{"formula": "Bi26MnThAsSe18S2", "sg": "P1", "case": "(001) surface", "xc": "PET-MAD", "MLIP molecular adsorption energy of H2O (MLIP-relaxed structures) [eV]": -0.08}
{"formula": "trigonal NiZr7Te14", "sg": "#147", "case": "(0001) surface", "xc": "PET-MAD", "MLIP molecular adsorption energy of H2O (MLIP-relaxed structures) [eV]": -0.56}
{"formula": "monoclinic Ni25RhPt5AuGe30BAs", "sg": "#6", "case": "(011) surface", "xc": "PET-MAD", "MLIP molecular adsorption energy of H2O (MLIP-relaxed structures) [eV]": -0.34}